Calculations on the removal of one surface atom as SiCl3(g) on H-passivated Si(111) slab, one H per top Si atom, with 2.6 HCl per square nanometre adsorbed on it (1.15 nm² cell) with rev-vdW-DF2//r2SCAN+rVV10 (remark: not checked against measurements; a rebuilt layer, which a real surface needn't reach; an upper bound) yield a removal energy (at the easiest site found, with any ligands taken from the surface) of 3.10 eV.
Calculations on the removal of one surface atom as H2O(g) on α-Al2O3(0001) (initially bare) at a coverage of 5.1 HCl/nm² (1.37 nm² cell) with r2SCAN+rVV10 (remark: not checked against measurements; an upper bound) yield a removal energy (at the easiest site found, with any ligands taken from the surface) of 2.70 eV.
Calculations on the removal of one surface atom as SiF4(g) on initially bare α-quartz SiO2(0001), closed by siloxane bridges, after replacing 4.9 O per nm² by 2 F each (1.44 nm² cell) with RPBE//r2SCAN+rVV10 (remark: not checked against measurements; a rebuilt layer, which a real surface needn't reach; an upper bound) yield a removal energy (at the easiest site found, with any ligands taken from the surface) of 4.76 eV.
Calculations on the removal of one surface atom as Ni(g) on clean NiAl(110) surface after uptake of 4.3 F atoms/nm² (0.92 nm² cell) with r2SCAN+rVV10 (remark: not checked against measurements; a rebuilt layer, which a real surface needn't reach; an upper bound) yield a removal energy (at the easiest site found, with any ligands taken from the surface) of 5.18 eV.
With HSE06//r2SCAN+rVV10, we obtain for the removal of one surface atom as ZnF2(g) on restructured a-InGaZnO4 with OH groups after adsorption of 3.4 HF molecules per nm² (1.16 nm² cell) (remark: not checked against measurements; a rebuilt layer, which a real surface needn't reach; an upper bound; one patch of a glass that a learned potential made) a removal energy (at the easiest site found, with any ligands taken from the surface) of 3.46 eV.
With rev-vdW-DF2//r2SCAN+rVV10, we obtain for the removal of one surface atom as SiF(g) on Si0.5Ge0.5(100)-(2×1), initially with one Cl on each dimer atom, in which 3.3 Cl per nm² have been swapped for F (1.23 nm² cell) (remark: not checked against measurements; an upper bound; one random arrangement of the alloy) a removal energy (at the easiest site found, with any ligands taken from the surface) of 4.64 eV.
With RPBE//r2SCAN+rVV10, we obtain for the removal of one surface atom as TiH(g) on clean TiN(100) surface after uptake of 8.4 H atoms/nm² (0.71 nm² cell) (remark: not checked against measurements; a rebuilt layer, which a real surface needn't reach; an upper bound) a removal energy (at the easiest site found, with any ligands taken from the surface) of 6.70 eV.
With rev-vdW-DF2//r2SCAN+rVV10, we obtain for the removal of one surface atom as RuCl4(g) on initially bare Ru(0001), after adsorbing 15.9 Cl per nm² (0.76 nm² cell) (remark: not checked against measurements; a rebuilt layer, which a real surface needn't reach; an upper bound) a removal energy (at the easiest site found, with any ligands taken from the surface) of 1.44 eV.
Calculations on the removal of one surface atom as SiF4(g) on 4H-SiC(0001) with 1 ML of OH atop Si, after OH-to-F exchange at 6.1 sites per nm² (0.98 nm² cell) with r2SCAN+rVV10 (remark: not checked against measurements; an upper bound; on the hexagonally stacked one of this polytype's two terraces; the starting surface has a lower form) yield a removal energy (at the easiest site found, with any ligands taken from the surface) of 9.61 eV.
With r2SCAN+rVV10, we obtain for the removal of one surface atom as SO2(g) on monolayer MoS2, after replacing 0.7 S per nm² by 2 O each (1.40 nm² cell) (remark: not checked against measurements; an upper bound) a removal energy (at the easiest site found, with any ligands taken from the surface) of 5.14 eV.
Calculations on the removal of one surface atom as NH3(g) on (0001)-oriented β-phase Si3N4 with surface densities of 6.0 F/nm² and 6.0 NH/nm², onto which 4.0 HF/nm² have then adsorbed (1.50 nm² cell) with HSE06//r2SCAN+rVV10 (remark: not checked against measurements; a rebuilt layer, which a real surface needn't reach; an upper bound) yield a removal energy (at the easiest site found, with any ligands taken from the surface) of 1.10 eV.
Calculations on the removal of one surface atom as In(g) on clean InP(110) surface after uptake of 12.2 F atoms/nm² (1.47 nm² cell) with r2SCAN+rVV10 (remark: not checked against measurements; a rebuilt layer, which a real surface needn't reach; an upper bound) yield a removal energy (at the easiest site found, with any ligands taken from the surface) of 4.80 eV.
Calculations on the removal of one surface atom as CF3(g) on originally adsorbate-free diamond(100) with rows of non-buckled dimers in 2×1 order, with 23.7 F nm⁻² added by adsorption (1.01 nm² cell) with rev-vdW-DF2//r2SCAN+rVV10 (remark: not checked against measurements; a rebuilt layer, which a real surface needn't reach; an upper bound; r2SCAN+rVV10's magnetism here may be an artefact) yield a removal energy (at the easiest site found, with any ligands taken from the surface) of 3.45 eV.
Calculations on the removal of one surface atom as H2O(g) on hydroxylated anatase TiO2(001) with 4.7 × 10¹⁴ terminal OH cm⁻² and 0.8 × 10¹⁴ adsorbed HCl cm⁻² (1.28 nm² cell) with RPBE//r2SCAN+rVV10 (remark: not checked against measurements; a rebuilt layer, which a real surface needn't reach; an upper bound) yield a removal energy (at the easiest site found, with any ligands taken from the surface) of 0.16 eV.
Calculations on the removal of one surface atom as CuF(g) on initially bare Cu(111), after adsorbing 1.5 F per nm² (0.66 nm² cell) with rev-vdW-DF2//r2SCAN+rVV10 (remark: not checked against measurements; an upper bound) yield a removal energy (at the easiest site found, with any ligands taken from the surface) of 3.92 eV.
Calculations on the removal of one surface atom as Ni(g) on initially bare Ni(110), after adsorbing 2.9 H per nm² (0.68 nm² cell) with RPBE//r2SCAN+rVV10 (remark: not checked against measurements; an upper bound; its electronic state is in doubt) yield a removal energy (at the easiest site found, with any ligands taken from the surface) of 4.43 eV.